Calculated properties

[hybrid DFT (HSE06)] IrSbTe in P2₁3: calculated bandgap = 1.26 eV
[hybrid DFT (HSE06)] CClNPbS in Pnma: calculated bandgap = 4.02 eV
[hybrid DFT (HSE06)] Cl₂I₂Ta in Immm: calculated bandgap = 2.03 eV
[DFT (r2SCAN)] CN₂Ti₃ in P6₃/mmc: calculated bandgap = 0.00 eV
[DD-r²SCANH with spin-orbit coupling] InSiTe3 in R-3: calculated bandgap = 1.07 eV
[DFT (r2SCAN)] Sn2Nb2O7 in Fd-3m: calculated bandgap = 1.03 eV [measured: band gap = 2.4 eV (pyrochlore)]
[hybrid DFT (HSE06)] AsGa₃O₇ in R3m: calculated bandgap = 4.65 eV
[r²SCAN+rVV10] ZrSnO4 in P2/c: calculated bandgap = 4.17 eV
[DD-r²SCANH] magnesium chlorite (Mg(ClO₂)₂) in C2: calculated bandgap = 6.27 eV
[DFT (r2SCAN)] Rb3Au3As2 in R-3m: calculated bandgap = 1.48 eV
[DFT (r2SCAN)] Ca₇Mg₅O₂₄Te₄ in P4̄: calculated bandgap = 4.00 eV
[r²SCAN+rVV10] SrIn4PbTe2 in Cmcm: calculated bandgap = 0.00 eV
[hybrid DFT (HSE06)] La2Ti2O7 in Cmc21: calculated bandgap = 4.45 eV [measured: La2Ti2O7 (monoclinic perovskite, P21): band gap = 3.8 eV]
[hybrid DFT (HSE06)] BeBiFO₂ in P4mm: calculated bandgap = 4.21 eV
[DD-r²SCANH with spin-orbit coupling] Ba₂HfO₆Zr in Fm3̄m: calculated bandgap = 5.80 eV
[hybrid DFT (HSE06)] Bi₂CaTe₄ in R3̄m: calculated bandgap = 1.15 eV
[DFT (r2SCAN)] SrS3 in P-421m: calculated bandgap = 1.87 eV
[hybrid DFT (HSE06)] scheelite-type silver pertechnetate: calculated bandgap = 2.55 eV
[hybrid DFT (HSE06)] Ga₂S₆SiSn in P1: calculated bandgap = 3.48 eV
[hybrid DFT (HSE06)] LiNaSe₂Zn in P3m1: calculated bandgap = 2.18 eV
[hybrid DFT (HSE06)] MgHgSe2 in I-42d: calculated bandgap = 1.69 eV
[hybrid DFT (HSE06)] O₆Sn₂Ti in Cm: calculated bandgap = 3.73 eV
[hybrid DFT (HSE06)] caesium metaarsenite (CsAsO₂) in Pbcm: calculated bandgap = 5.11 eV
[GW (G0W0@r²SCAN)] AgAsRb₂ in Cmcm, start: r²SCAN: calculated bandgap = 2.16 eV